a (001)-oriented SrRuO3/P4mm-BaTiO3/SrRuO3 heterostructure with SrO-terminated electrodes under short-circuit boundary conditions (17 cation planes thick, ending in TiO2, cubic perovskite SrRuO3 strained to fit the film, abrupt single-domain model, planes counted from the interface that the polarization points away from) was studied in r²SCAN+rVV10 (remark: not checked against measurements), where its density of states at the Fermi level in cation plane 13 equals 0.00026 per eV per cation, its density of states at the Fermi level in cation plane 14 equals 2.9e-05 per eV per cation, its density of states at the Fermi level in cation plane 15 equals 0.0038 per eV per cation, its density of states at the Fermi level in cation plane 16 equals 0.0012 per eV per cation and its density of states at the Fermi level in cation plane 17 equals 0.063 per eV per cation.
a (001)-oriented SrRuO3/P4mm-PbTiO3/SrRuO3 heterostructure with SrO-terminated electrodes under short-circuit boundary conditions (25 cation planes thick, ending in TiO2, cubic perovskite SrRuO3 strained to fit the film, abrupt single-domain model, planes counted from the interface that the polarization points away from) was studied in r²SCAN+rVV10 (remark: not checked against measurements), where its density of states at the Fermi level in cation plane 13 equals 2.9e-08 per eV per cation, its density of states at the Fermi level in cation plane 14 equals 3.3e-07 per eV per cation, its density of states at the Fermi level in cation plane 15 equals 2.6e-07 per eV per cation, its density of states at the Fermi level in cation plane 16 equals 3e-06 per eV per cation, its density of states at the Fermi level in cation plane 17 equals 3.5e-06 per eV per cation and its density of states at the Fermi level in cation plane 18 equals 2.6e-05 per eV per cation.